Calculated properties

a mean-field microkinetic model on r2SCAN+rVV10//rev-vdW-DF2 (worse than guessing on published processes) run on thermal ALD of NiSi on Ni/Si-terminated NiSi(010) (axes b < a < c) from Ni(CH2CHCH2)Cp, then SiH4, then H2, doses: 10 Pa for 2 s then 100 Pa for 10 s then 100 Pa for 10 s, with 5 s purges (remark: this model missed its lab check; growth from the precursor alone may be false; the precursor already loosens a ligand as it lands; the model has no sink for the precursor's carbon, so any that stays limits growth; saturation is unsure, as dense layers rebuild the surface; no growth of NiSi, with solid SiC favoured; that may be false, as this functional puts deposition too far uphill; a gap in growth may be false, as a full layer can jam in the model) finished: net growth per cycle (GPC) of Ni at 200 °C = 0.016 atoms/nm², net growth per cycle (GPC) of Si at 200 °C = 0.033 atoms/nm²
a mean-field microkinetic model on RPBE//rev-vdW-DF2 (worse than guessing on published processes) run on thermal ALD of Ni on Ni(111) from Ni(acac)2, then O3, doses: 10 Pa for 2 s then 100 Pa for 10 s, with 5 s purges, acac: acetylacetonate (remark: this model missed its lab check; the growth of metal is probably false, as such processes give oxides; the model has no sink for the precursor's carbon, so any that stays limits growth; saturation is unsure, as dense layers rebuild the surface; no growth of Ni; that may be false, as this functional puts deposition too far uphill) finished: net growth per cycle (GPC) of Ni at 300 °C = 0.00 atoms/nm², net growth per cycle (GPC) of Ni at 400 °C = 0.00 atoms/nm²
a mean-field microkinetic model on rev-vdW-DF2 (worse than guessing on published processes) run on thermal ALD of NiSi2 on Si-terminated NiSi2(111) from Ni(EtCp)2, then SiCl4, then H2, doses: 10 Pa for 2 s then 100 Pa for 10 s then 100 Pa for 10 s, with 5 s purges (remark: this model missed its lab check; growth from the precursor alone may be false; the model has no sink for the precursor's carbon, so any that stays limits growth; saturation is unsure, as dense layers rebuild the surface; unlimited, CVD-like growth from an endless supply of gas, off the film's composition, with solid C favoured) finished: net growth per cycle (GPC) of Ni at 300 °C = 68 atoms/nm², net growth per cycle (GPC) of Si at 300 °C = 0.064 atoms/nm²